First-principles data

compound  space group  system  theory  remark  result
Zr3GaO  Cmcm  neutral vacant Ga site (Va_Ga), 30-atom cell, chemical potentials of the pure elements  PBEsol  -  formation energy 3.06 eV
Ga5PSb4(010) surface  Imm2  film 10.6 angstroms in thickness  HSE06  -  ionization potential 4.91 eV
D022 NbPd3  I4/mmm  Sn incorporated on the Pd sublattice (Sn_Pd) (site 1 of 2), 1 out of 27  r2SCAN  -  lattice constant a 3.920 Å; lattice constant c 8.038 Å; mean distance from the doped site to its 12 nearest neighbours 2.854 Å; change in volume per atom 1.147 %
Ba2Bi5As  Cm  -  GAM  doubtful: it includes the strain energy of another functional's geometry  energy of mixing from BaAs3 and BaBi3 in the C2/m structure 38.81 meV/atom
Sc2TiRu3Si3  Cm  Sb incorporated on the Si sublattice (Sb_Si) (next to 3 Ru, 4 Sc and 2 Ti), 1 out of 9  HISS+SOC  -  density of states within about 0.4 eV of the Fermi level 0.246 states/eV per atom
TiRhAl5  P4/mmm  -  r2SCAN  -  lattice constant a 4.119 Å; lattice constant c 6.589 Å
Au2Ag3Zn6(001) surface  C2/m  film 10.0 angstroms in thickness  r2SCAN  doubtful  density of states within about 0.2 eV of the Fermi level 0.279 states/eV per atom
ZrTeS4  P2/m  2D sheet, 4L  r2SCAN+D3(BJ)  -  electron affinity 4.85 eV
LaRhSi2  Cmcm  -  SOGGA  -  density of states within about 0.2 eV of the Fermi level 0.522 states/eV per atom
Sb5Se8  F-43m  Cl substituting for Se (3-fold site), 1 in 32  r2SCAN+SOC  doubtful: the cells may differ in a second way, such as a distortion that only some of them made, so their differences needn't come from the stated change  density of states within about 0.4 eV of the Fermi level 0.303 states/eV per atom
Yb4Bi3  I-43d  neutral Yb-on-Bi antisite, 28-atom cell, Yb-rich  HSE06  doubtful: it includes the strain energy of another functional's geometry  formation energy -0.06 eV
HfZrVS6  R3  neutral vanadium antisite on the Hf site, simulation box of 36 atoms  PBEsol+DMFT  -  largest lasting moment of a d shell in the paramagnet 1.200 μB; largest instantaneous moment of a d shell 2.005 μB
CuCd2InSe4  Cm  neutral Cd antisite on the In site (Cd_In), 32-atom cell, chemical potentials of the pure elements  r2SCAN+D3(BJ)-ATM  -  formation energy 0.35 eV
Y2TiMnGa2B  Cm  -  r2SCAN  -  mean distance from Mn to its nearest neighbour 2.016 Å; mean distance from Ti to its nearest neighbour 2.110 Å
Pd6InSb  P-6m2  -  MACE-MPA-0 (machine-learned potential)  -  bulk modulus 136 GPa
HfTaSi  I4/mmm  (001) surface, 21.7 Å film  TASK  -  density of states within about 0.2 eV of the Fermi level 0.432 states/eV per atom